DFT results

We ran r2SCAN+U on tetragonal F4Tl2V in I4/mmm and found that its formation enthalpy is -2.40 eV per atom.